First-principles data

TASK run on substitutional C on an O site with added H near the amorphous Al2O3/amorphous In3GaZn2O8 interface, 2.3 Å from interface 1 on the amorphous In3GaZn2O8 side (remark: one site in one model; the glass itself may hold the carrier; the passivant doesn't stay bonded at the defect; includes a wider rearrangement of the stack; an unsure charge correction; its depth differs with its charge; the same calculation in HSE06 missed its lab check) finished: thermodynamic transition level ε(+7/+5) relative to the valence band maximum of amorphous In3GaZn2O8 = 1.49 eV